Computed values

We ran DFT-r2SCAN on V2Mn (I4/mmm) and found that its volume is 12 Å³ per atom.
We ran r2SCAN+U fit to orders on NaMnPO4 (R-3, No. 148) (transition: Néel) and found that its Curie-Weiss temperature by the fit to orders is -322 K, its magnon bandwidth by the fit to orders is 33 meV and its magnon speed by the fit to orders is 10.7 km/s.